{"compound": "tin disulfide (0001) (P3̄m1)/zirconia(101) (P4₂/nmc)", "method": "r²SCAN+rVV10 with HSE06 band edges", "valence band offset (SnS₂ relative to ZrO₂) [eV]": 0.419, "conduction band offset (SnS₂ relative to ZrO₂) [eV]": -2.99}
{"compound": "2D heterostructure bismuth oxychloride/MoSeTe", "method": "HSE06 with r²SCAN's spin-orbit shift", "calculated band gap of MoSeTe [eV]": 1.59, "calculated band gap of BiOCl [eV]": 3.51}